Computed values

r²SCAN+rVV10 on rescaled PBEsol geometries predicts that a step running parallel to [011] on Al-terminated (100) terraces of NiAl (#221) (unreconstructed, one layer high, from the vicinal (3 -1 1) surface with terraces 6.1 Å wide, second lowest-energy edge termination in PBEsol at midway chemical potentials, whose least coordinated atom is Al with 6 neighbours, stoichiometric) (remark: this method missed its lab check) has an energy to form one repeat length of step edge of 500 meV and an E_step per unit length of 123.7 meV/Å. PBEsol gives the close-packed B-type step (triangular microfacet) on the (111) surface of CoSi2 (fluorite structure, unreconstructed, terrace ending in a whole Si-Co-Si layer, one layer high, from the vicinal (331) surface with terraces 7.6 Å wide, lowest-energy edge termination in PBEsol at midway chemical potentials, whose least coordinated atom is Co with 6 neighbours, stoichiometric) (remark: the same calculation in r2SCAN+rVV10 missed its lab check) an energy to form one repeat length of step edge of 634 meV and an E_step per unit length of 168.7 meV/Å. RPBE on rescaled PBEsol geometries predicts that the {100}-microfaceted close-packed step (A step) on the (111) surface of Cu (#225) (unreconstructed, one layer high, from the vicinal (335) surface with terraces 8.0 Å wide) (remark: the same calculation in r2SCAN+rVV10 missed its lab check) has an energy to form one repeat length of step edge of 237 meV and an E_step per unit length of 91.2 meV/Å. LDA on rescaled PBEsol geometries gives the close-packed ledge of type B (triangular microfacet) on the (111) surface, N-terminated, of TiN (#225) (unreconstructed, one layer high, from the vicinal (221) surface with terraces 8.6 Å wide, lowest-energy edge termination in PBEsol at midway chemical potentials, whose least coordinated atom is N with 3 neighbours, with 0.67 fewer N atoms per period than the crystal and its terraces would have) (remark: the same calculation in r2SCAN+rVV10 missed its lab check; the unreconstructed terrace may be unstable against steps) a step energy per repeat unit at the midpoint of the pure-element chemical potential limits of -644 meV, a step line energy at the midpoint of the chemical potential range bounded by the pure elements of -217.9 meV/Å, a step energy per repeat unit under Ti-rich conditions (Δμ_Ti = 0 relative to elemental Ti) of -2096 meV and a step energy per repeat unit under N-rich conditions (Δμ_N = 0 relative to elemental N) of 808 meV. LDA on rescaled PBEsol geometries predicts that the step along [1-210] (that of faces tilted towards (10-10)) on the (10-11) surface of Ru (P63/mmc) (unreconstructed, terrace ending in a close pair of planes, one layer high, from the vicinal (40-43) surface with terraces 18.2 Å wide, second lowest-energy edge termination in PBEsol, whose least coordinated atom is Ru with 6 neighbours) (remark: the same calculation in r2SCAN+rVV10 missed its lab check; depends on the convention for the terraces' area, here their perpendicular projection) has an energy to form one repeat length of step edge of 855 meV and an E_step per unit length of 319.5 meV/Å. r²SCAN+rVV10 on rescaled PBEsol geometries predicts that the step along [010] on the (100) surface of Rh (Fm-3m) (unreconstructed, one layer high, from the vicinal (401) surface with terraces 7.5 Å wide) (remark: this method missed its lab check) has an energy to form one repeat length of step edge of 443 meV and an E_step per unit length of 116.7 meV/Å. r²SCAN+rVV10 on rescaled PBEsol geometries gives the surface step with line direction [001] on the (110) plane of RuAl (#221) (unreconstructed, one layer high, from the vicinal (320) surface with terraces 10.5 Å wide, lowest-energy edge termination in PBEsol at midway chemical potentials, whose least coordinated atom is Al with 8 neighbours, with 0.5 more Al atoms per period than the crystal and its terraces would have) (remark: this method missed its lab check; the unreconstructed terrace may be unstable against steps) a step energy per repeat unit at the midpoint of the pure-element chemical potential limits of -307 meV, a step line energy at the midpoint of the chemical potential range bounded by the pure elements of -103.0 meV/Å, a step energy per repeat unit under Ru-rich conditions (Δμ_Ru = 0 relative to elemental Ru) of 43 meV and a step energy per repeat unit under Al-rich conditions (Δμ_Al = 0 relative to elemental Al) of -657 meV. LDA on rescaled PBEsol geometries predicts that the close-packed B-type step (triangular microfacet) on the (111) surface of NiSi2 (fluorite structure, unreconstructed, terrace ending in a whole Si-Ni-Si layer, one layer high, from the vicinal (553) surface with terraces 14.3 Å wide, lowest-energy edge termination in PBEsol at midway chemical potentials, whose least coordinated atom is Ni with 6 neighbours, stoichiometric) (remark: the same calculation in r2SCAN+rVV10 missed its lab check; not converged with the slab's thickness or the k-mesh) has an energy to form one repeat length of step edge of 396 meV and an E_step per unit length of 104.3 meV/Å. r²SCAN+rVV10 on rescaled PBEsol geometries predicts that the close-packed steps, alternately of type A and type B, between (0001) terraces of Ti (#194) (unreconstructed, one layer high, from the vicinal (01-14) surface with terraces 5.0 Å wide, mean of two alternating steps) (remark: this method missed its lab check) has an energy to form one repeat length of step edge of 263 meV and an E_step per unit length of 89.9 meV/Å. LDA on rescaled PBEsol geometries gives the surface step with line direction [1-11] on the (110) plane of MoSi2 (C11b structure, unreconstructed, one layer high, from the vicinal (4 3 -1) surface with terraces 13.7 Å wide, lowest-energy edge termination in PBEsol at midway chemical potentials, whose least coordinated atom is Si with 5 neighbours, stoichiometric) (remark: the same calculation in r2SCAN+rVV10 missed its lab check) an energy to form one repeat length of step edge of 563 meV and an E_step per unit length of 125.2 meV/Å. PBEsol gives the close-packed steps, alternately of type A and type B, between (0001) terraces of Co (#194) (unreconstructed, one layer high, from the vicinal (01-18) surface with terraces 8.5 Å wide, mean of two alternating steps) (remark: the same calculation in r2SCAN+rVV10 missed its lab check) an energy to form one repeat length of step edge of 473 meV and an E_step per unit length of 192.8 meV/Å. LDA on rescaled PBEsol geometries predicts that the surface step with line direction [3-31] on the (110) plane of WSi2 (C11b structure, unreconstructed, one layer high, from the vicinal (3 2 -3) surface with terraces 5.7 Å wide) (remark: the same calculation in r2SCAN+rVV10 missed its lab check) has an energy to form one repeat length of step edge of 1181 meV and an E_step per unit length of 151.2 meV/Å.